Calculated properties

Crystal & Space group & Functional & Result \\
\hline
BiSbF8 & P2_1/m & r²SCAN+rVV10 & effective mass mn* for electrons 2° away from the c axis 0.59 m0; me*[010] 1.0 m0; CB effective mass me* at 2° from the a* direction 1.3 m0 \\
hydrodresserite (BaAl2(CO3)2(OH)4·3H2O) & - & r²SCAN+rVV10 & electron effective mass along a 0.55 m0; effective electron mass at 6° to the ab-plane normal 0.64 m0; electron effective mass me* (7° off the b-axis) 1.1 m0 \\
Tl2MnFeCl6 & C2/m & r²SCAN+U+rVV10 & effective electron mass at 14° to the ab-plane normal 0.98 m0; me*[010] 1.0 m0; me* at 14° from a 1.1 m0 \\
C5H11CuN3O3 & P-1 & r²SCAN+rVV10 & electron effective mass along an axis tilted 19 degrees from [1−10] 46 m0 \\
NaCdCrCl6 & P-31c & r²SCAN+U+rVV10 & effective mass of conduction electrons within the a–b plane 21 m0; conduction-band effective mass along c 12 m0 \\
YbAl2S4 & Cccm & r2SCAN & me*[010] 0.48 m0; electron effective mass along a 0.51 m0; conduction-band effective mass along c 2.3 m0 \\
Mn2VO3(PO4) & Cm & r²SCAN+U & me*[010] 3.0 m0; electron effective mass along an axis tilted 4 degrees from [101] 4.3 m0; electron effective mass along an axis tilted 23 degrees from [10−1] 13 m0 \\
NaMg2MnBr8 & P2/m & r²SCAN+U+rVV10 & me*[010] 8.5 m0 \\
Na2FeSe2 & Ibam & r2SCAN & conduction-band effective mass along c 1.7 m0; me*[010] 6.9 m0; electron effective mass along a 19 m0 \\
TiV7O12 & P1 & r²SCAN+U & electron effective mass at 7° from the normal to the ac plane 9.9 m0; electron effective mass along an axis tilted 8 degrees from [10−1] 22 m0; electron effective mass along an axis tilted 16 degrees from [101] 31 m0 \\
TlAg2AlF6 & R-3 & r2SCAN & effective mass of conduction electrons within the a–b plane 0.80 m0; conduction-band effective mass along c 0.63 m0 \\
SrEuBr2F2 & P4mm & r²SCAN+rVV10 & effective mass of conduction electrons within the a–b plane 0.46 m0; conduction-band effective mass along c 1.0 m0 \\
Pb3S2Cl2 & C2/m & r²SCAN+rVV10 & me*[010] 0.31 m0; effective mass mn* for electrons 9° away from the c axis 0.54 m0; CB effective mass me* at 9° from the a* direction 2.3 m0 \\
C15H11IO4 & P-1 & r²SCAN+rVV10 & electron effective mass along an axis tilted 8 degrees from [1−10] 7.8 m0; electron effective mass along an axis tilted 10 degrees from [11−1] 12 m0; electron effective mass along an axis tilted 8 degrees from [111] 21 m0 \\
Pm(SeO3)Cl & Pnma & r2SCAN & me*[010] 1.6 m0; conduction-band effective mass along c 6.3 m0; electron effective mass along a 12 m0 \\
CsV(SO4)2 & R-3 & r²SCAN+U & effective mass of conduction electrons within the a–b plane 4.7 m0 \\
Ba2AlSbTe5 & Pnma & r²SCAN+rVV10 & me*[010] 0.41 m0; conduction-band effective mass along c 0.53 m0; electron effective mass along a 0.62 m0 \\
Tl2HgPuCl6 & R3 & r²SCAN+rVV10 & conduction-band effective mass along c 27 m0 \\
FrK2Cu3P2 & R-3m & r²SCAN+rVV10 & effective mass of conduction electrons within the a–b plane 0.38 m0; conduction-band effective mass along c 0.40 m0 \\
MnNbVO6 & P2_1/m & r²SCAN+U & me*[010] 3.4 m0 \\
Rb3Ti2Cl9 & Cmc2_1 & r²SCAN+U+rVV10 & electron effective mass along a 2.8 m0; conduction-band effective mass along c 6.3 m0 \\
K5TlCl6 & C2/m & r²SCAN+rVV10 & me* at 7° from a 0.82 m0; me*[010] 0.84 m0; effective electron mass at 7° to the ab-plane normal 1.9 m0 \\
AgPS & Pnma & r2SCAN & me*[010] 0.16 m0; conduction-band effective mass along c 3.0 m0; electron effective mass along a 9.7 m0 \\
VO(AsO4) & Pna21 & r2SCAN & electron effective mass along a 3.3 m0; me*[010] 5.6 m0; conduction-band effective mass along c 9.9 m0 \\